Q: What does r2SCAN+rVV10 give for a (10-10)-oriented surface of wurtzite carborundum?
A: The valence band maximum below the vacuum level is 5.80 eV.
Experimentally, SiC (phase not stated) has an ionisation energy of 6.5 eV (approximate value).

Task: estimate the r2SCAN+rVV10 result for a (001)-oriented surface of B4BaN4Te [P21/m].
Answer: valence band maximum below the vacuum level 3.46 eV

Task: estimate the r2SCAN+rVV10 result for a (001)-oriented surface of cesium palladium platinum sulfide (Cs2PdPt2S4) [Fmmm].
Answer: valence band maximum below the vacuum level 3.46 eV

Q: What does r2SCAN+rVV10 give for a (001)-oriented surface of sodium calcium arsenide (NaCaAs) [P4/nmm]?
A: The valence band maximum below the vacuum level is 3.45 eV.

Q: What does r2SCAN+rVV10 give for a (0001)-oriented surface of CdI2-type magnesium diiodide?
A: The valence band maximum below the vacuum level is 6.72 eV.

Q: What does r2SCAN give for a (001)-oriented surface of thorium oxide sulfide [P4/nmm]?
A: The valence band maximum below the vacuum level is 6.66 eV.

Task: estimate the r2SCAN+rVV10 result for a (001)-oriented surface of HRaSbSr [P4/nmm].
Answer: valence band maximum below the vacuum level 2.42 eV

Q: What does r2SCAN+rVV10 give for the (101) surface of CsK2BN2 [I4/mmm]?
A: The valence band maximum below the vacuum level is 1.16 eV.

Q: What does r2SCAN+rVV10 give for the (110) surface of Sr3BiN [Pm-3m]?
A: The valence band maximum below the vacuum level is 1.91 eV.

Task: estimate the r2SCAN+rVV10 result for a (121)-oriented surface of palladium platinum sulfide (PdPt3S4) [P42/m].
Answer: valence band maximum below the vacuum level 5.61 eV

Q: What does r2SCAN+rVV10 give for the (010) surface of Sr2ZrO4 [Cmce]?
A: The valence band maximum below the vacuum level is 4.39 eV.

Q: What does r2SCAN+rVV10 give for a (0001)-oriented surface of BaNiO6Po [P312] (without spin polarization)?
A: The valence band maximum below the vacuum level is 3.95 eV.

Q: What does r2SCAN+rVV10 give for a (01-11)-oriented surface of N2SeTh2 [P-3m1]?
A: The valence band maximum below the vacuum level is 4.71 eV.

Task: estimate the r2SCAN+rVV10 result for the (100) surface of U2V2O11 [C2/m].
Answer: valence band maximum below the vacuum level 6.78 eV

Q: What does r2SCAN+rVV10 give for the (010) surface of CsSbO2 [C2/c]?
A: The valence band maximum below the vacuum level is 3.59 eV.

Task: estimate the r2SCAN result for a (110)-oriented surface of titanium tin oxide (TiSn2O4) [P42/mbc].
Answer: valence band maximum below the vacuum level 4.95 eV

Task: estimate the r2SCAN+rVV10 result for a (0001)-oriented surface of rubidium barium telluride (Rb2BaTe2) [P-3m1].
Answer: valence band maximum below the vacuum level 2.56 eV

Q: What does r2SCAN+rVV10 give for a (101)-oriented surface of marcasite iron ditelluride [Pnnm] (without spin polarization)?
A: The valence band maximum below the vacuum level is 4.70 eV.

Q: What does r2SCAN+rVV10 give for a (001)-oriented surface of scandium thiophosphate [P-1]?
A: The valence band maximum below the vacuum level is 6.72 eV.

Q: What does r2SCAN+rVV10 give for the (010) surface of Cs2BeO2 [P21/c]?
A: The valence band maximum below the vacuum level is 2.70 eV.

Task: estimate the r2SCAN+rVV10 result for a (111)-oriented surface of sodium actinium telluride (NaAcTe2) [Fm-3m].
Answer: valence band maximum below the vacuum level 4.49 eV

Q: What does r2SCAN+D4 give for the (001) surface of Hf2N2IBr [P21/m]?
A: The valence band maximum below the vacuum level is 5.80 eV.

Task: estimate the r2SCAN+rVV10 result for a (100)-oriented surface of O4PbSi [I41/amd].
Answer: valence band maximum below the vacuum level 8.00 eV

Task: estimate the r2SCAN+rVV10 result for the (0001) surface of LiNbTe2 [P63/mmc].
Answer: valence band maximum below the vacuum level 2.48 eV

Q: What does r2SCAN+rVV10 give for the (001) surface of PbBrF [P4/nmm]?
A: The valence band maximum below the vacuum level is 7.44 eV.

Task: estimate the r2SCAN+rVV10 result for a (0001)-oriented surface of lutetium indium sulfide (LuInS2) [R-3m].
Answer: valence band maximum below the vacuum level 4.77 eV

Task: estimate the r2SCAN result for a (130)-oriented surface of magnesium zinc oxide (Mg2ZnO3) [Immm].
Answer: valence band maximum below the vacuum level 5.03 eV

Task: estimate the r2SCAN result for the (01-12) surface of Rh2O3 [R-3c].
Answer: valence band maximum below the vacuum level 5.01 eV

Task: estimate the r2SCAN+rVV10 result for a (211)-oriented surface of calcium platinum sulfide (CaPt3S4) [Pm-3n].
Answer: valence band maximum below the vacuum level 5.47 eV

Task: estimate the r2SCAN+D4 result for a (0001)-oriented surface of AlGeSe [R-3m].
Answer: valence band maximum below the vacuum level 4.53 eV

Q: What does r2SCAN give for a (210)-oriented surface of lithium protactinium oxide (LiPaO3) [Pm-3m]?
A: The valence band maximum below the vacuum level is 6.06 eV.

Q: What does r2SCAN+rVV10 give for a (001)-oriented surface of BBa3BiO3 [P-421m]?
A: The valence band maximum below the vacuum level is 3.35 eV.